Calculated properties

Task: estimate the r2SCAN result for O vacancy with added Cl near the amorphous SiO2/amorphous InGaZnO4 interface (1.6 Å deep in a-SiO2, measured from interface 1) (remark: one site in one model; includes a wider rearrangement of the stack; not checked against measurements).
Answer: passivation reaction energy (negative if exothermic) exchanging atoms with Cl2 molecules (Fermi level at mid-gap of amorphous InGaZnO4) -1.55 eV and passivation reaction energy (negative if exothermic) from HCl, releasing 1/2 H2 (Fermi level at mid-gap of amorphous InGaZnO4) -0.59 eV

Task: estimate the HISS result for a Si dangling bond (backed by three N) with added Cl near the interface of SiO2 on Si3N4 (2.0 Å deep in a-Si3N4, measured from interface 1) (remark: one site in one model; the site was built around H, so may be tight; a lower structure may be missing; not checked against measurements).
Answer: passivation reaction energy (negative if exothermic) exchanging atoms with Cl2 molecules (Fermi level at mid-gap of amorphous Si3N4) -3.35 eV and passivation reaction energy (negative if exothermic) from HCl, releasing 1/2 H2 (Fermi level at mid-gap of amorphous Si3N4) -2.33 eV